DFT results

At the PBE level, Ru3Ga in P6_3/mmc, no. 194 shows a D(E) averaged from about 0.2 eV below to about 0.2 eV above E_F of 1.373 states/eV per atom, a spin polarisation in the vicinity of the Fermi level of 15.22 % and a highest spin magnetic moment among all atomic sites of 0.240 μB.
According to PBEsol, PtAgCu2 in Pmm2, no. 25 has a D(E) averaged from about 0.2 eV below to about 0.2 eV above E_F of 0.359 states/eV per atom and an average electron speed at the Fermi level of 6.814 10⁵ m/s.
According to PBE+D3(BJ), Al2Cu(110) in Pmmm, no. 47 (8.7 Å thin film) has a D(E) averaged from about 0.2 eV below to about 0.2 eV above E_F of 0.412 states/eV per atom.
According to PBE, delta′-niobium(III) nitride(10-10) in P6_3/mmc, no. 194 (5.2 Å thin film) has a D(E) averaged from about 0.2 eV below to about 0.2 eV above E_F of 0.782 states/eV per atom.
At the r²SCAN+rVV10 level, a sheet of CrTaTe4 in Pmn21 (1 layer) shows a D(E) averaged from about 0.2 eV below to about 0.2 eV above E_F of 0.182 states/eV per atom, a spin polarisation in the vicinity of the Fermi level of -39.65 % and a highest spin magnetic moment among all atomic sites of 3.085 μB.
According to revPBE, PtNiAl2(110) in P4/mmm, no. 123 (10.5 Å thin film) has a D(E) averaged from about 0.2 eV below to about 0.2 eV above E_F of 0.407 states/eV per atom.
According to LDA, a slab cut parallel to the (0001) plane of Pt2Ni (approximately 13 Å thick, {111} in cubic notation, with iridium replacing the outermost platinum) has a D(E) averaged from about 0.2 eV below to about 0.2 eV above E_F of 1.746 states/eV per atom, a spin polarisation in the vicinity of the Fermi level of -9.51 % and a highest spin magnetic moment among all atomic sites of 0.667 μB.
At the PBEsol level, Si3C2Ge in I-4m2, no. 119 shows a D(E) averaged from about 0.2 eV below to about 0.2 eV above E_F of 0.200 states/eV per atom.
At the PBE level, a 2D sheet of NbSTe in R3m, no. 160 (3-layer slab) shows a D(E) averaged from about 0.2 eV below to about 0.2 eV above E_F of 0.851 states/eV per atom.
According to WC, TaNbC2(11-20) in R-3m, no. 166 (7.9 Å thin film) has a D(E) averaged from about 0.2 eV below to about 0.2 eV above E_F of 0.469 states/eV per atom.
At the PBEsol level, Pt2Pd4GeSi2(110) in Amm2, no. 38 (6.9 Å thin film) shows a D(E) averaged from about 0.2 eV below to about 0.2 eV above E_F of 0.317 states/eV per atom.
According to PBEsol, ZrTaC2(10-10) in R-3m, no. 166 (5.6 Å thin film) has a D(E) averaged from about 0.2 eV below to about 0.2 eV above E_F of 0.550 states/eV per atom.
At the PBE level, WMoN2 in P3m1, no. 156 shows a D(E) averaged from about 0.2 eV below to about 0.2 eV above E_F of 0.607 states/eV per atom.
According to PBE, dichromium carbide in P-3m1, no. 164 has a D(E) averaged from about 0.2 eV below to about 0.2 eV above E_F of 0.733 states/eV per atom and an average electron speed at the Fermi level of 3.737 10⁵ m/s.
At the PBEsol level, PtNi2(10-11) in P-3m1, no. 164 (6.4 Å thin film) shows a D(E) averaged from about 0.2 eV below to about 0.2 eV above E_F of 1.654 states/eV per atom, a spin polarisation in the vicinity of the Fermi level of -63.15 % and a highest spin magnetic moment among all atomic sites of 0.800 μB.
At the LDA level, RhNiAl2 in P4/mmm, no. 123 shows a D(E) averaged from about 0.2 eV below to about 0.2 eV above E_F of 0.438 states/eV per atom and an average electron speed at the Fermi level of 4.534 10⁵ m/s.
According to WC, TiVCN(110) in P4/mmm, no. 123 (10.4 Å thin film) has a D(E) averaged from about 0.2 eV below to about 0.2 eV above E_F of 0.586 states/eV per atom.
According to SCC-DFTB (tight binding), 2H-metallic silver(10-10) (12.4 Å thin film) has a D(E) averaged from about 0.2 eV below to about 0.2 eV above E_F of 0.345 states/eV per atom.
According to PW91, Mo3Sn in P63/mmc has a D(E) averaged from about 0.2 eV below to about 0.2 eV above E_F of 0.644 states/eV per atom.
According to PBE+D3(BJ), a 2D sheet of 3R-niobium(IV) selenide (2-layer slab) has a D(E) averaged from about 0.2 eV below to about 0.2 eV above E_F of 0.872 states/eV per atom.
At the PBE level, a slab cut parallel to the (11-20) plane of HfZr (approx. thickness 10 Å, Fe instead of the outermost Hf) shows a D(E) averaged from about 0.2 eV below to about 0.2 eV above E_F of 1.113 states/eV per atom, a spin polarisation in the vicinity of the Fermi level of 1.92 % and a highest spin magnetic moment among all atomic sites of 1.205 μB.
At the PBEsol level, FeCo(110) in Pm-3m, no. 221 (5.9 Å thin film) shows a D(E) averaged from about 0.2 eV below to about 0.2 eV above E_F of 0.742 states/eV per atom, a spin polarisation in the vicinity of the Fermi level of -57.85 % and a highest spin magnetic moment among all atomic sites of 2.812 μB.
At the PBE+D3(BJ) level, a sheet of ZrSnSe2Te2 in Pm (1 layer) shows a D(E) averaged from about 0.2 eV below to about 0.2 eV above E_F of 0.257 states/eV per atom.
At the r²SCAN level, ScAu2(001) in I4/mmm, no. 139 (8.8 Å thin film) shows a D(E) averaged from about 0.2 eV below to about 0.2 eV above E_F of 0.836 states/eV per atom.